TiTa2W (#123), using the TiTa2Cr cell parameters
functional: HSE
mean density of states in a window of roughly ±0.2 eV centred on EF: 1.045 states/eV per atom
average band velocity magnitude at EF: 4.706 10⁵ m/s